DFT results

Task: estimate the PBEsol on r²SCAN geometries result for Sb on Ni's site in amorphous Ni50Ta50 (mean over sites) (remark: the same calculation in r2SCAN missed its lab check; a learned potential made the glass; some hops end in hardly any well; only 2 sites gave a value; sites were chosen for an easy hop of the host's atom).
Answer: relative activation energy for vacancy hopping vs Ni (barrier difference less binding) -0.53 eV